First-principles data

## vacuum-separated HfO2 (-101) slab containing 8 cation layers and constructed from the monoclinic structure (space group P21/c), 3 × (O → NH) per face per cell, cell area 35 Å²
HSE06 on r2SCAN+rVV10 geometries results
remark: not checked against measurements; sensitive to the arrangement of H; the k-mesh can miss a band edge
χ (bulk CBM, two-surface average): 0.41 eV